Crystal & Space group & System & Theory & Onset of the high-absorption region (α ≥ 10/μm) [eV] & Power reflection coefficient at 589 nm [%] & n at 589 nm & Optical extinction coefficient at a wavelength of 589 nm & n at 193 nm & Optical extinction coefficient at a wavelength of 193 nm & observed \\
\hline
ordered BeZnS$_{0.5}$Te$_{1.5}$ & Pmm2, No. 25 & under 2 GPa & PBEsol+U & 3.132 & 26.98 & 3.161 & 0.040 & 1.689 & 2.771 & - \\
CdGeP$_{2}$ chalcopyrite & - & - & PBEsol & 1.742 & 43.93 & 4.309 & 1.598 & 1.373 & 2.522 & refractive index 3.15 (chalcopyrite, at 10600 nm) \\